According to PBEsol+D3(BJ), KAuO2 in Cmcm (remark: doubtful: it relaxed to a cell whose proportions differ from the given one's by over 8%) has a ΔEf of -0.82 eV atom⁻¹.
According to r2SCAN+SOC, TaNb2W2Mo in Amm2, orthorhombic has a ΔEf of -0.08 eV atom⁻¹.
According to SOGGA, HfNb2C2 in Immm, orthorhombic has a ΔEf of -0.74 eV atom⁻¹.
At the HSE06 hybrid DFT level, SrPd2SiSb in I4mm shows a ΔEf of -0.86 eV atom⁻¹.
At the DFT (PBEsol) level, RbMgSbCl6 in P312, trigonal shows a ΔEf of -1.53 eV atom⁻¹.
At the r2SCAN-L level, HfRh2Zn in Pmmm, orthorhombic shows a ΔEf of -0.80 eV atom⁻¹.
According to PET-OMat-S (machine-learned potential), BaCd4La in F-43m, cubic has a ΔEf of -0.28 eV atom⁻¹.
According to HSE06 hybrid DFT, RhIn2 in Cmc2_1, orthorhombic has a ΔEf of -0.46 eV atom⁻¹.
According to DFT (PBEsol), MgHg3S4 in I-42m, tetragonal has a ΔEf of -0.50 eV atom⁻¹.
At the MACE-MPA-0 (machine-learned potential) level, MgZn4Te5 in I-4, tetragonal shows a ΔEf of -0.57 eV atom⁻¹.
According to AM05, AuP2 in P2_1/c, monoclinic (remark: doubtful: it includes the strain energy of another functional's geometry) has a ΔEf of -0.05 eV atom⁻¹.
At the vdW-DF3-opt1 level, Ti3AuZn2 in P4mm, tetragonal shows a ΔEf of -0.26 eV atom⁻¹.